DFT results

Compound, Space group, System, Functional, e²qQ/h for ⁶⁹Ga [MHz], Asymmetry parameter η, Site spin magnetisation (Voronoi-cell integration) [electrons], l = 0 projected spin population in the atom's PAW sphere [electrons], p-projected spin magnetization within the atom's PAW sphere [electrons], d-orbital spin population in the atom's PAW sphere [electrons]
wurtzite GaN, "P63mc, No. 186", "boron–iron defect pair (B_Ga–Fe_Ga), charge 0, spin 5/2, about C1 symmetry, nucleus: Ga with 4 N at 1.95 to 1.96 Å, 3.24 Å from the atom with the most spin", HSE06, -2.19, 0.47, 0.008, 0.002, 0.004, 0.003